Calculated properties

| formula | system | functional | remark | E_m of interstitial C along [-101] [eV] | E_m of interstitial C along [1-21] [eV] |
|---|---|---|---|---|---|
| C diffusion along the coincidence interface of Rh(111) with N-terminated wurtzite AlN(000-1) | matched at 4:3 surface cells, rotated by 30°, AlN strained by -0.1% and -0.1% | DFT (r2SCAN) | this method missed its lab check; an idealized interface | 1.30 | 1.30 |